Compound	Space group	System	Theory	Remark	Result
interstitial H in amorphous In-Si-Zn-O with an In:Si:Zn atomic ratio of 3:1:2	-	145-atom sample no. 2	r2SCAN + transition-state theory	a learned potential made the glass; the activation energy is too high, to judge by measurements on In-Ga-Zn oxides	activation energy of the defect's diffusivity (charge +1, 100 to 400 °C) 1.20 eV; log10 of the diffusivity's Arrhenius prefactor in cm²/s (charge +1, 100 to 400 °C) -2.0
In2O3 (Ia-3) with Br on 2.08% of the O sites (9.5×10²⁰ cm⁻³)	-	periodic array of neutral dopants, at the undoped r2SCAN lattice, no spin-orbit coupling	LAK on r2SCAN geometries	not checked against measurements	shift on doping of the lowest level into which the valence band edge splits -0.116 eV; spectral weight of the lowest level into which the valence band edge splits 9 %; shift on doping of the second-lowest level into which the valence band edge splits -0.022 eV; spectral weight of the second-lowest level into which the valence band edge splits 74 %; shift on doping of the third-lowest level into which the valence band edge splits 0.065 eV; spectral weight of the third-lowest level into which the valence band edge splits 9 %
Mo1 N1	#62	O<sub>i</sub> diffusion, at rest O takes a site of N and pushes that atom out, in the fastest direction, along [010], under 1 bar each of H2O and H2, as if the solution stayed dilute and no compound formed	PBEsol + harmonic transition-state theory on rescaled r2SCAN geometries and vibrations	not checked against measurements; the defect's cell may have distorted, which slightly raises its energy; the lowest interstitial has a host atom off its site, which may take a high barrier to reach; in the undisturbed crystal it would dissolve less, bind to vacancies much more strongly and perhaps move faster; the small cell strains the saddle, raising its energy; one saddle of the network is mostly a move of host atoms, with an assumed prefactor; one hop wasn't confirmed by a DFT saddle, so a barrier may be higher; a lower path may have been missed; reaching this path from the most stable site may cost more	log10 of the permeability in atoms/(m s) (100 °C) -65.8; log10 of the permeability in atoms/(m s) (400 °C) -27.6; log10 of the permeability in atoms/(m s) (800 °C) -9.8
Hf1 O2	#29	complex of a H interstitial defect and interstitial O, charge -3, C1 symmetry, local vibrational mode: the 4th highest of 4, mostly of atoms other than the defect's H and O	r2SCAN meta-GGA	its lab check passed, but had no case like this; may lie within the host's longitudinal optical band	harmonic wavenumber 805 cm-1; harmonic wavenumber (¹⁸O in place of ¹⁶O at the defect's O) 802 cm-1
rock salt MgO	-	complex of a Ti substitutional on Mg and a Mg vacancy defect, charge +1, spin 1/2, about Cs symmetry, nucleus: O with 6 Mg at 2.08 to 2.15 Å, 2.96 Å from the atom with the most spin	r2SCAN on HSE06 geometries	HSE06, which gave the structure, may spread the hole too far; in a test radical the isotropic part was over 25% off the all-electron value	isotropic ¹⁷O hyperfine coupling a -2.27 MHz; axial ¹⁷O hyperfine coupling b (A∥ = a + 2b) -4.20 MHz
β-Ga<sub>2</sub>O<sub>3</sub>(010), hydroxylated, terminal OH 5.8 nm⁻², bridging OH 5.8 nm⁻²	-	reaction O-GaEt2* + N2O → O-GaEt(OEt)* + N2 (oxidant's insertion; following O-H* + GaEt3 → O-GaEt2* + C2H6; the grafted Ga is bonded to one O and one OH of the surface), 1.37 nm² cell	r2SCAN+rVV10	-	zero-point correction to the activation barrier (from the adsorbed state) -0.11 eV; zero-point correction to the transition-state energy (relative to the separated reactants) -0.08 eV; zero-point correction to the adsorption energy before reaction 0.03 eV; zero-point correction to the reaction energy (from the separated reactants to the separated products) -0.01 eV
β-Si3N4	P63/m	Pd on Si's site, charge -2, spin 1, about Cs symmetry, nucleus: N with 3 Si at 1.74 to 1.76 Å, 3.0 Å from the atom with the most spin	HSE06 hybrid DFT	-	net p spin on the atom (in its PAW sphere) 0.019 electrons
reaction CH<sub>3</sub>CH<sub>2</sub>OH* → CH<sub>2</sub>CH<sub>2</sub>OH* + H* on Ru(0001) precovered with 1.3 DMPD per nm²	-	1.59 nm² cell, dmpd: 2,4-dimethylpentadienyl	rev-vdW-DF2	this method missed its lab check on clean surfaces' barriers	activation barrier from the adsorbed reactant 0.64 eV; reverse activation barrier from the separately adsorbed products 0.82 eV